Simulation summary

gas-phase reaction La(OEt)3 + H2O → La(OH)(OEt)2 + EtOH | transition-state theory on PBE0-D3(BJ) (remark: not checked against measurements; the saddle lies below the separated products; the reactants first form a complex; the barrier from the reactants' complex may be much higher) | log10 of the rate per molecule in s⁻¹ under 100 Pa of the co-reactant (400 °C): 6.8
gaseous Ru(CH2)Cp(CO)2 | ωB97M-V//ωB97X-D3(BJ) | ground-state spin multiplicity: 2
isolated neutral Ge–Pb atom pair, lowest electronic state found, relative to the separate atoms | scalar-relativistic LDA (remark: not checked against measurements) | interaction energy (0.35 Å apart): 9039.9 eV | interaction energy (0.4 Å apart): 6235.2 eV | interaction energy (0.45 Å apart): 4409.8 eV | interaction energy (0.5 Å apart): 3146.6 eV | interaction energy (0.6 Å apart): 1667.1 eV | interaction energy (0.7 Å apart): 952.9 eV
bcc W(110)/B/bcc W(110) junction with 12.3 B atoms per nm², listed from the bottom up, close-packed rows parallel | RPBE (remark: the same calculation in r2SCAN missed its lab check; an idealized interface; the parted faces rebuild) | work of separation (at the weakest cut): 4.85 J/m²
hydrolytic Si–O bond scission of Si(OCH3)2(CH2CH2CH3)-OCH3 by H3O⁺ in aqueous acid, 3 further explicit waters, etchant at 1 mol/L, associative path | ωB97M-V/SMD//B3LYP-D4 (remark: this method missed its lab check; probably too high, as the hydronium must stay beside the bond) | Gibbs energy of the reactant complex relative to the separated reactants (25 °C): 23.4 kJ/mol | Gibbs energy of the first transition state relative to the separated reactants (Si-O forms, 25 °C): 83.1 kJ/mol | Gibbs energy of the intermediate relative to the separated reactants (adduct, 25 °C): 71.1 kJ/mol | Gibbs energy of the second transition state relative to the separated reactants (Si-O breaks and H transfer, 25 °C): 74.5 kJ/mol | Gibbs energy of the product complex relative to the separated reactants (25 °C): 25.5 kJ/mol
hydrogen-passivated silicon (110) surface outside the reaction site, reaction SiH2I2(g) → SiH2I* + I* (dissociative adsorption) at two bonded surface atoms (bare Si and bare Si), 1.25 nm² cell | r²SCAN+rVV10 (remark: this method missed its lab check on barriers; no saddle was found; the barrier from the intact adsorbed state is unknown) | activation barrier (from the start of the path): 0.00 eV
LaCl3 (10-10), reaction La(acac)2* + Cl* → La vacancy + LaCl(acac)2(g) at a top La atom (originally bonded to 8 Cl), 1.96 nm² cell | rev-vdW-DF2//r²SCAN+rVV10 (remark: not checked against measurements) | desorption energy of the etch product: 4.10 eV
bare Cu(111) versus amorphous SiO2 with 4.1 OH per nm², initial uptake of (cyclopentadienyl)tris(dimethylamido)hafnium after the inhibitor 1,3-dimethylimidazol-2-ylidene (100 Pa; a full layer wherever it stays), precursor at 10 Pa | transition-state theory on r²SCAN+rVV10 (no better than guessing on published processes) (remark: this method missed its lab check on sticking probabilities; first steps on ideal surfaces, not a film's selectivity; one patch of a glass that a learned potential made; the slab has a lower form; this approach missed its lab check on selectivity; uptake on Cu(111) is rough; uptake on SiO2 may be too high) | log10 of the uptake rate on Cu(111) over that on SiO2 (150 °C): -17.5 | log10 of the uptake rate on Cu(111) over that on SiO2 (250 °C): -15.4 | log10 of the uptake rate on Cu(111) over that on SiO2 (350 °C): -13.9